{"compound": "La2Pd4PtSn3", "space_group": "P-4m2", "method": "r²SCAN", "CIE L*": 77, "a* coordinate in CIELAB color space": -2, "CIELAB b*": 7, "C*_ab": 8}
{"compound": "MgAgInGa", "space_group": "R3m", "method": "r²SCAN", "CIE L*": 86, "a* coordinate in CIELAB color space": -1, "CIELAB b*": -1, "C*_ab": 1}
{"compound": "Y5PtSe4", "space_group": "I4/mmm", "method": "r²SCAN", "CIE L*": 61, "a* coordinate in CIELAB color space": 6, "CIELAB b*": 19, "C*_ab": 19}
{"compound": "Sc2MnSi3", "space_group": "P63/mmc", "method": "r²SCAN", "CIE L*": 76, "a* coordinate in CIELAB color space": -4, "CIELAB b*": 2, "C*_ab": 4}
{"compound": "NaCaNi", "space_group": "P-3m1", "method": "r²SCAN", "CIE L*": 75, "a* coordinate in CIELAB color space": 4, "CIELAB b*": 5, "C*_ab": 7}
{"compound": "ZrTaB2", "space_group": "Amm2", "method": "r²SCAN", "CIE L*": 74, "a* coordinate in CIELAB color space": 1, "CIELAB b*": 6, "C*_ab": 6}
{"compound": "Ba2MgAgAu", "space_group": "P4/nmm", "method": "r²SCAN", "CIE L*": 91, "a* coordinate in CIELAB color space": -4, "CIELAB b*": 7, "C*_ab": 8}
{"compound": "Y2MgRh4As3", "space_group": "P-4m2", "method": "r²SCAN", "CIE L*": 73, "a* coordinate in CIELAB color space": -2, "CIELAB b*": 0.00, "C*_ab": 2}